According to r2SCAN, Al₆AsN₅ in P31m, No. 157 (remark: doubtful) has a hole effective mass (harmonic mean over directions) of 1.710 mₑ. At the HSE06 level, alpha-PbO2-type SnO₂ (remark: doubtful) shows a hole effective mass (harmonic mean over directions) of 1.498 mₑ. At the LDA level, Pb₄SnSeTe₄ in R3̄m, No. 166 (remark: doubtful) shows a hole effective mass (harmonic mean over directions) of 0.115 mₑ. According to r2SCAN, BaCoTe₂O₈ in C2/m, No. 12 (remark: doubtful) has a hole effective mass (harmonic mean over directions) of 3.034 mₑ. At the PBEsol level, In₂Al₅GaP₆Sb₂ in Pm, No. 6 shows a hole effective mass (harmonic mean over directions) of 0.219 mₑ and a ΔH_mix relative to InAl₃P₃Sb (R3m) and InGa₃P₃Sb (R3m) of -11.86 meV per atom. According to PBEsol+D3(BJ), In3GaAl8As12 in Cm has a hole effective mass (harmonic mean over directions) of 0.201 mₑ. According to r2SCAN+D4, MgCdSSe in Cm, No. 8 has a hole effective mass (harmonic mean over directions) of 0.623 mₑ. At the GLLB-SC level, Zn₂SiGeP₄ in I4̄, No. 82 shows a hole effective mass (harmonic mean over directions) of 0.333 mₑ. At the r2SCAN+D3(BJ)-ATM level, CuI₂Br in P2₁/m, No. 11 shows a hole effective mass (harmonic mean over directions) of 1.366 mₑ. According to N12, BaScAuS₃ (barium scandium gold sulfide) in P2₁/m, No. 11 has a hole effective mass (harmonic mean over directions) of 0.629 mₑ. According to PBEsol, CaMg2PBi in P3m1 has a hole effective mass (harmonic mean over directions) of 0.206 mₑ, a G_VRH of 30.07 GPa, a Hill-averaged Young's modulus of 74.31 GPa, a C11 of 86.62 GPa and a C12 of 34.54 GPa. According to r2SCAN+D3(BJ), WMo₂S₄Te₂ in Cm, No. 8 has a hole effective mass (harmonic mean over directions) of 0.968 mₑ. At the PBEsol level, KLiZnTe₂ (potassium lithium zinc telluride) in C2/m, No. 12 shows a hole effective mass (harmonic mean over directions) of 0.378 mₑ, a G_VRH of 10.04 GPa, a Hill-averaged Young's modulus of 26.22 GPa, a Poisson's ratio (Hill) of 0.305 and a polycrystalline longitudinal sound velocity of 2.908 km/s. According to PBEsol, Cu2AgAuGa4O8 in C2/m has a hole effective mass (harmonic mean over directions) of 0.789 mₑ, a G_VRH of 59.89 GPa, a Hill-averaged Young's modulus of 160.3 GPa, a largest normal-mode wavenumber at the simulation cell's Brillouin-zone center of 694.3 cm^-1, a ΔH_mix relative to AgAu₃Ga₄O₈ (R3̄m) and Cu₃AgGa₄O₈ (R3̄m) of 1.486 meV per atom and a Poisson's ratio (Hill) of 0.338. At the PBEsol level, Au₃TaSeS₃ in R3m, No. 160 shows a hole effective mass (harmonic mean over directions) of 0.467 mₑ, a G_VRH of 20.36 GPa, a Hill-averaged Young's modulus of 52.23 GPa, a largest normal-mode wavenumber at the simulation cell's Brillouin-zone center of 374.2 cm^-1, a ΔH_mix relative to Au₃TaSe₄ (P4̄3m) and Au₃TaS₄ (P4̄3m) of -3.451 meV per atom and a Poisson's ratio (Hill) of 0.283. According to r2SCAN, Na4AlGa3P4H4 in Cm has a hole effective mass (harmonic mean over directions) of 0.365 mₑ and a ΔH_mix relative to NaAlPH (P63mc) and NaGaPH (P63mc) of 0.858 meV per atom. According to r2SCAN+D3(BJ), a sheet of W3Mo2S6Se4 in Cm (1 layer) (remark: doubtful) has a hole effective mass (harmonic mean over directions) of 0.475 mₑ. According to PBEsol, Zn5Se2Te3 in Imm2 has a hole effective mass (harmonic mean over directions) of 0.364 mₑ, a G_VRH of 25.73 GPa, a Hill-averaged Young's modulus of 66.80 GPa, a Poisson's ratio (Hill) of 0.298 and a polycrystalline longitudinal sound velocity of 3.983 km/s. At the TASK level, NaAlPb₂O₆ (sodium aluminum lead oxide) in R3, No. 146 (remark: doubtful) shows a hole effective mass (harmonic mean over directions) of 3.551 mₑ. At the r2SCAN+rVV10 level, Ta2RuNiSi2 in R3m shows a hole effective mass (harmonic mean over directions) of 0.658 mₑ. At the r2SCAN level, Sc₅AgSe₆S₂ in R3m, No. 160 shows a hole effective mass (harmonic mean over directions) of 1.143 mₑ and a ΔH_mix relative to Sc₅AgS₈ (F4̄3m) and Sc₅AgSe₈ (F4̄3m) of 3.136 meV per atom. At the LDA level, SnTeS₄ in C2/m, No. 12 shows a hole effective mass (harmonic mean over directions) of 0.617 mₑ. At the PBEsol level, BaSr₂Mg₃O₆ (barium strontium magnesium oxide) in C2, No. 5 shows a hole effective mass (harmonic mean over directions) of 2.857 mₑ, a G_VRH of 38.47 GPa, a Hill-averaged Young's modulus of 100.8 GPa, a largest normal-mode wavenumber at the simulation cell's Brillouin-zone center of 639.4 cm^-1, a ΔH_mix relative to BaMgO₂ (P3121) and SrMgO₂ (P3121) of 2.998 meV per atom and a Poisson's ratio (Hill) of 0.310. At the r2SCAN level, CsRbAu₂S₄ (cesium rubidium gold sulfide) in P4/m, No. 83 (remark: doubtful) shows a hole effective mass (harmonic mean over directions) of 0.843 mₑ.